Within vdW-DF2, the (11$\bar{2}$0) surface plane of CoPdNi (#156) (5.2 Å film) is found to have a density of states within about 0.2 eV of the Fermi level of 1.157 states/eV per atom, a spin polarisation near the Fermi level of -79.15 % and a largest spin moment on one atom of 2.003 μB.
The (100) surface plane of SrCu$_{2}$O$_{3}$ (#59) (9.9 Å film) was studied in PBE, where its surface energy equals 0.8 J/m².
Within PBEsol+D3, a neutral vacancy on the P sublattice (V$_\text{P}$) in In$_{2}$AlPAs$_{2}$ (#8) (30-atom cell, from the pure elements) (remark: doubtful: it includes the strain energy of another functional's geometry) is found to have a defect formation energy of 3.1 eV.
Within LDA, the (100) surface plane of Pd$_{2}$PtCo$_{3}$O$_{6}$ (#12) (19.0 Å film) is found to have a mean distance to the nearest neighbour of 1.860 Å, a distance between the film's outermost nuclei of 18.52 Å and a shortest distance between two atoms of 1.666 Å.
Within PBE, the (11$\bar{2}$0) surface plane of Ti$_{3}$NbAl$_{2}$C$_{2}$ (#156) (6.1 Å film) is found to have a surface energy of 2.4 J/m².
The (10$\bar{1}$0) surface plane of wurtzite MgTe (#186) (16.0 Å film) was studied in HSE06@PBE, where its electron affinity equals 3.1 eV.
The (010) surface plane of orthorhombic NiGe (#62) (3.5 Å film) was studied in PBEsol, where its surface energy equals 1.5 J/m².
Within vdW-DF-cx, a substitutional Pb impurity at the In site (Pb$_\text{In}$) in InAlO$_{3}$ (#155) (1 in 8) (remark: doubtful: it includes the strain energy of another functional's geometry) is found to have a substitution energy of 2.7 eV.
Within LDA, the (10$\bar{1}$0) surface plane of NiAs-type NiTe (#194) (6.9 Å film) (remark: doubtful: it includes the strain energy of another functional's geometry) is found to have a surface energy of 0.8 J/m².
TiTaNbC$_{3}$ (#107) was studied in r2SCAN, where its lattice constant a equals 3.137 Å and its lattice constant c equals 13.28 Å.
Within PET-MAD-S 1.6 (machine-learned potential), the (010) surface plane of fergusonite YNbO$_{4}$ (#15) (10.9 Å film) is found to have a surface energy of 1.3 J/m².
A substitutional P impurity at the O site (P$_\text{O}$) in tetragonal ZrO$_{2}$ (6.25% P) was studied in HSE06@PBE, where its calculated widest gap near the Fermi level equals 1.927 eV, its calculated gap between filled and empty levels equals 1.289 eV, its net spin moment of the cell equals 1 μB and its largest spin moment on one atom equals 0.223 μB. Measurements on undoped ZrO2 (tetragonal, P42/nmc) find a band gap of 5.8 eV.